Simulation summary

| Compound | Symmetry | Theory | Remark | Formation energy [eV atom⁻¹] |
|---|---|---|---|---|
| Sr2MnTeO6 | I4/m | DFT (r2SCAN) | not the ground state | -2.3 |